Simulation summary

Task: estimate the hybrid DFT (HSE06) result for 10H-SZn.
Answer: calculated band gap 3.29 eV
Experimentally, SZn (phase not stated) has a band gap of 3.66 eV (direct, bulk).

Q: What does DFT (r2SCAN) give for O4PdS [P4_2/m, #84]?
A: The calculated band gap is 1.90 eV.

Q: What does hybrid DFT (HSE06) give for HgS2Zr [P-1, #2]?
A: The calculated band gap is 0.00 eV.

Q: What does DFT (r2SCAN) give for tetradymite-type SSb2Te2 [R-3m, #166]?
A: The calculated band gap is 0.47 eV.

Task: estimate the DFT (r2SCAN) result for LuMoO4 [P-1, #2].
Answer: calculated band gap 1.01 eV

Task: estimate the hybrid DFT (HSE06) result for O5PaV [Pbcm, #57].
Answer: calculated band gap 3.19 eV

Q: What does hybrid DFT (HSE06) give for AlAsSi [R3m, #160]?
A: The calculated band gap is 1.62 eV.

Task: estimate the r2SCANh result for LuO4W [P2/c, #13].
Answer: calculated band gap 1.28 eV

Task: estimate the DD-r2SCANH with spin-orbit coupling result for Mg3MoO6 [R-3, #148].
Answer: calculated band gap 4.69 eV

Task: estimate the DFT (r2SCAN) result for Fe5B6 [Cmmm].
Answer: calculated band gap 0.00 eV

Task: estimate the DD-r2SCANH with spin-orbit coupling result for CdKLiTe2 [I-4m2, #119].
Answer: calculated band gap 2.62 eV

Task: estimate the hybrid DFT (HSE06) result for Al2CaN6Si2Sr [P1, #1].
Answer: calculated band gap 4.63 eV